DFT results

amorphous SiO₂ surface bearing 4.1 OH groups per nm², reaction O-H* + Mo(NtBu)2(NMe2)2 → O-Mo(NtBu)2(NMe2)* + HNMe2 (Mo(NtBu)2(NMe2)2 = bis(tert-butylimido)bis(dimethylamido)molybdenum) at a full inhibitor layer of bis(dimethylamino)dimethylsilane (bound by SiMe2(NMe2)2 + H* → SiC4H12N* + C2H7N; 2.1 per nm²), less one molecule per cell,, in-plane cell area 1.45 nm², pressure of the gas 10 Pa | transition-state theory on optB88-vdW//r2SCAN+rVV10 (remark: not checked against measurements; from a constrained structure, not a true saddle; one patch of a glass that a learned potential made; the reference layer relaxed to a lower form; the slab has a lower form; with estimated vibrations) | log10 of net reaction events per site per second at 150 °C, disregarding competing reactions: 1.5 | log10 of net reaction events per site per second at 250 °C, disregarding competing reactions: -0.3 | log10 of net reaction events per site per second at 350 °C, disregarding competing reactions: -1.5
bare W(110), reaction Hf(NEtMe)4 → C12H31HfN4* + H* (by C-H scission; Hf(NEtMe)4 = tetrakis(ethylmethylamido)hafnium) at a full inhibitor layer of (dimethylamino)trimethylsilane (bound by SiMe3(NMe2) → SiC5H14N* + ½ H2; 2.0 per nm²), less one molecule per cell,, 1.48 nm² cell, gas at 10 Pa | transition-state theory on optB88-vdW//r2SCAN+rVV10 (remark: not checked against measurements; with estimated vibrations) | log10 of net reaction events per site per second at 150 °C, disregarding competing reactions: 4.1 | log10 of net reaction events per site per second at 250 °C, disregarding competing reactions: 4.1 | log10 of net reaction events per site per second at 350 °C, disregarding competing reactions: 4.0
a-Si₃N₄ slab terminated by NH₂ (4.3 nm⁻²) and NH (4.3 nm⁻²), reaction N-H* + MoCl5 → N-MoCl4* + HCl at a full inhibitor layer of CF3COOH (bound by CF3COOH + NH2* → C2O2F3* + NH3; 3.4 per nm²), in-plane cell area 1.16 nm², pressure of the gas 10 Pa | transition-state theory on rev-vdW-DF2//r2SCAN+rVV10 (remark: not checked against measurements; its edge-sharing tetrahedra may be unusually reactive; one patch of a glass that a learned potential made; the slab has a lower form; with estimated vibrations) | log10 of net reaction events per site per second at 250 °C, disregarding competing reactions: -18.4 | log10 of net reaction events per site per second at 400 °C, disregarding competing reactions: -14.7 | log10 of net reaction events per site per second at 550 °C, disregarding competing reactions: -12.4
pristine Ru(0001), reaction Hf(NMe2)4 → Hf(NMe2)3* + NMe2* (Hf(NMe2)4 = tetrakis(dimethylamido)hafnium) at a full inhibitor layer of 3-hexyne (bound by hexyne → C6H9* + ½ H2; 3.2 per nm²), less one molecule per cell,, in-plane cell area 1.57 nm², pressure of the gas 10 Pa | transition-state theory on optB88-vdW//r2SCAN+rVV10 (remark: not checked against measurements; from a constrained structure, not a true saddle; the final products' energy is unknown; with estimated vibrations) | log10 of net reaction events per site per second at 150 °C, disregarding competing reactions: -22.8 | log10 of net reaction events per site per second at 250 °C, disregarding competing reactions: -19.7 | log10 of net reaction events per site per second at 350 °C, disregarding competing reactions: -17.6
amorphous Al₂O₃ surface bearing 7.2 OH groups per nm², reaction Mo(C6H6)2 → Mo(C6H6)* + C6H6 at a full inhibitor layer of (dimethylamino)trimethylsilane (bound by SiMe3(NMe2) + H* → SiC3H9* + C2H7N; 2.7 per nm²), less one molecule per cell,, in-plane cell area 1.11 nm², pressure of the gas 10 Pa | transition-state theory on r2SCAN+rVV10 (remark: not checked against measurements; a structure isn't fully relaxed; from a constrained structure, not a true saddle; one patch of a glass that a learned potential made; the slab has a lower form; the true top may be higher; with estimated vibrations) | log10 of net reaction events per site per second at 150 °C, disregarding competing reactions: -12.7 | log10 of net reaction events per site per second at 250 °C, disregarding competing reactions: -9.7 | log10 of net reaction events per site per second at 350 °C, disregarding competing reactions: -7.6
amorphous HfO₂ surface bearing 6.7 OH groups per nm², reaction [C6H6N]* + HfCl4 → Cl* + [C6H6N]HfCl3 at a full inhibitor layer of aniline (bound by aniline + OH* → C6H6N* + H2O; 4.2 per nm²), less one molecule per cell,, in-plane cell area 1.19 nm², pressure of the gas 10 Pa | transition-state theory on optB88-vdW//r2SCAN+rVV10 (remark: not checked against measurements; from a constrained structure, not a true saddle; one patch of a glass that a learned potential made; the products lie above the transition state; with estimated vibrations) | log10 of net reaction events per site per second at 150 °C, disregarding competing reactions: 0.1 | log10 of net reaction events per site per second at 250 °C, disregarding competing reactions: -0.3 | log10 of net reaction events per site per second at 350 °C, disregarding competing reactions: -0.5